Formula; Symmetry; System; Method; Result
Li2MgSnSe4 (lithium magnesium tin selenide); Pc, #7; -; SevenNet-0 (machine-learned potential); "shear modulus (Hill average) 10.37 GPa; Young's modulus (Hill average) 27.51 GPa; highest zone-centre vibration of the computed cell 297.1 cm⁻¹; Poisson's ratio (Hill average) 0.327; longitudinal speed of sound in a polycrystal 3.299 km/s; transverse speed of sound in a polycrystal 1.672 km/s"
intermetallic CrPt5(010) surface; Cmmm, #65; d_slab = 17.5 Å; r²SCAN; magnetic moment 0.52 μB/atom
Pt4Ni4Ga; -; (100) film, about 8 Å thick (on the ordered crystal's own axes), with Co for the outermost Ni; r²SCAN; work function 4.67 eV
Ga2In2PSb3; P3m1, #156; neutral In-on-Sb antisite defect (site 3 of 3), 32-atom cell, μ_i = μ_i(pure element); PET-OMAD-S+D3(BJ) (machine-learned potential); formation energy 1.45 eV